r²SCAN run on V_As–2H complex near the Al2O3/As-terminated GaAs(001) interface, at a depth of 0.7 Å in GaAs, measured from interface 1 between its upper As-terminated (001) face and Al2O3 (remark: one site in one model; a metastable level in HSE06; the same calculation in HSE06 missed its lab check) finished: transition level above valence band of GaAs (+1/0) = 0.65 eV
HSE06 run on H_i in the interface region of HfO2 on Ga-terminated GaAs(001), 2.5 Å into the GaAs from interface 2, the lower cation-terminated (001) face of GaAs against HfO2, bonded to 1 As at charge +1, bonded to 1 Ga at charge -1 (remark: one site in one model; a metastable level; this method missed its lab check) finished: transition level above valence band of GaAs (+1/0) = 1.21 eV, transition level below conduction band of GaAs (+1/0) = 0.04 eV, transition level above valence band of amorphous HfO2 (+1/0) = 3.42 eV, transition level below conduction band of amorphous HfO2 (+1/0) = 2.13 eV
TASK run on H_i near the interface of In0.5Ga0.5P grown pseudomorphically on GaAs(001), 0.4 Å into the GaAs layer from interface 1, coordination 1 P (q = +1) and 1 Ga (q = -1) (remark: one site in one model; its depth differs with its charge; the same calculation in HSE06 missed its lab check) finished: transition level above valence band of GaAs (+1/-1) = 0.78 eV
r²SCAN run on As vacancy near the heterointerface of Al0.25Ga0.75As grown pseudomorphically on GaAs(001), z = 5.0 Å into Al0.25Ga0.75As, with z = 0 at interface 1, site surrounded by 1 Al and 3 Ga nearest neighbours (remark: one site in one model; a metastable level in HSE06; includes a wider rearrangement of the stack; the same calculation in HSE06 missed its lab check) finished: transition level above valence band of GaAs (+1/0) = 0.45 eV, transition level above valence band of GaAs (0/-1) = 0.43 eV